Simulation summary

We ran PBEsol on a (010) slab of GdRu2B2 (space group Fddd) (d_slab = 8.9 Å) and found that its work function φ is 4.2 eV.

When a slab model of the (11-20) surface of SrAu2Ga2Sn (t ≈ 9 Å, outermost Au atoms replaced with Cd) is calculated with r2SCAN, the work function φ is 3.7 eV.

When the (100) surface of EuIr2Si2 (space group I4/mmm) (4.1 Å film) is calculated with r2SCAN, the work function φ is 4.2 eV.

When a (110) slab of TaNbW2 (space group P4/mmm) (d_slab = 11.3 Å) is calculated with PBEsol, the work function φ is 4.7 eV.